Crystal & Space group & Method & Volume-normalized absorption cross section of a small nanosphere in water (400–700 nm) [μm²/μm³] & Volume-normalized absorption cross section of a small nanosphere in water (700–1350 nm) [μm²/μm³] \\
\hline
La3PTe2 & C2/m & r2SCAN+rVV10 & 8.3 & 21 \\
YbPuRu2 & R-3m & DFT (r2SCAN) & 12 & 4.9 \\
BaZnSn2 & Cmcm & DFT (r2SCAN) & 15 & 6.4 \\
YMgGaSn & Pmmm & DFT (r2SCAN) & 15 & 4.9 \\
YCu2Al & P63/mmc & DFT (r2SCAN) & 23 & 7.6 \\
Ni3RhGe4 & Pm & DFT (r2SCAN) & 13 & 4.7 \\
Y2Cu3AgGa4 & P-4m2 & DFT (r2SCAN) & 25 & 4.6 \\
shandite Ni3Sn2S2 & - & DFT (r2SCAN) & 16 & 5.9 \\
V5Ga2C3 & R-3m & DFT (r2SCAN) & 11 & 5.2 \\
MgNb3Ru4 & I4/mmm & DFT (r2SCAN) & 7.1 & 3.2 \\
Np2Se5 & P42/nmc & DFT (r2SCAN) & 20 & 6.9 \\
Sc3Pd4Ge2Si2 & Immm & DFT (r2SCAN) & 13 & 4.5 \\
Mg8IrPt2 & C2/m & DFT (r2SCAN) & 21 & 3.8 \\
Hf3PdZn2 & P4mm & DFT (r2SCAN) & 12 & 4.5 \\
Mg2Pd4Ag3 & C2/m & DFT (r2SCAN) & 24 & 5.5 \\
Pt2SnTe3 & P-3m1 & r2SCAN+rVV10 & 14 & 4.9 \\